crystal & space group & functional & result \\
\hline
Y$_6$Ni$_{23}$ & R3m, rhombohedral & r²SCAN & B$_0$ 148 GPa \\
LiMgInS$_3$ & Imm2, orthorhombic & r²SCAN+rVV10 & enthalpy of formation -1.3 eV/atom \\